DFT results

- GeSeTe (space group #11), 2D form, 1L nanosheet: r²SCAN electron affinity 4.41 eV
- ordered K0.8Na0.2At (space group #166), (11-20) surface, t_film = 5.0 Å: r²SCAN electron affinity 1.85 eV
- Na3Ba3PBi2 (space group #189), (10-10) surface, t_film = 21.7 Å: r2SCAN-L electron affinity 2.40 eV
- BiSbSe2Te (space group #160), 2D form, 1L nanosheet: r2SCAN+D4 electron affinity 4.65 eV
- Cd2HgZn2Se5 (space group #160), (11-20) surface, t_film = 6.3 Å: HISS electron affinity 3.86 eV
- SrGeV2O8 (space group #12), (100) surface, t_film = 8.4 Å: r²SCAN electron affinity 5.48 eV
- TeSe5 (space group #5), (100) surface, t_film = 5.3 Å: PBEsol electron affinity 5.38 eV
- KLi2Sb, (010)-cut slab, roughly 14 angstroms thick, using the ordered phase's crystallographic axes, outermost lithium atoms replaced by sodium: HISS+SOC electron affinity 1.22 eV
- TlTaF6 (space group #225), (001) surface, t_film = 9.4 Å: HISS electron affinity 2.29 eV
- BaVRuO6 (space group #149), (11-20) surface, t_film = 7.7 Å: PBEsol (remark: not the ground state) electron affinity 4.96 eV
- BaVF6 (space group #166), (11-20) surface, t_film = 7.4 Å: HSE06 electron affinity 4.99 eV
- β-Sr2GeN2, (110) surface, t_film = 4.8 Å: r²SCAN electron affinity 1.69 eV
- Tl2MnSiSe4 (space group I-42m), (100) surface, 11.9 Å film: r²SCAN (remark: not the ground state) electron affinity 4.96 eV
- In3BAs2Sb2 (space group #8), (010) surface, t_film = 8.4 Å: HISS+SOC electron affinity 3.86 eV
- ScInZnSe3 (space group #63), (110) surface, t_film = 11.2 Å: optPBE-vdW electron affinity 3.75 eV
- SiAsS (space group #2), 2D form, 1L nanosheet: HSE03 electron affinity 3.64 eV
- HfSnS4 (space group C2/c), sheet, 1 layer: WC electron affinity 5.75 eV
- Rb2MgCl2Br2 (space group I4/mmm), (100) surface, 7.5 Å film: r²SCAN electron affinity 1.48 eV
- W2S3Te, Se substituting for S (site 2 of 3) in a sheet, 16.7% Se: r2SCAN+rVV10 (remark: doubtful) electron affinity 4.38 eV
- BaTiO3 (space group #15), (001) surface, t_film = 11.9 Å: r²SCAN electron affinity 1.36 eV; vs expt.: BaTiO3 (P4mm): electron affinity 3.82 eV
- Al2SbBi, (110)-cut slab, thickness of about 9 Å, with substitution of the outermost Bi by As: HISS electron affinity 4.01 eV
- SnPtS2Se2 (space group #8), 2D form, 2 ML: HISS (remark: doubtful) electron affinity 4.34 eV
- Rb2AuCl (space group #166), (10-10) surface, t_film = 8.1 Å: optB88-vdW electron affinity 2.65 eV
- Na2HfI6, 2D form: PBEsol electron affinity 4.10 eV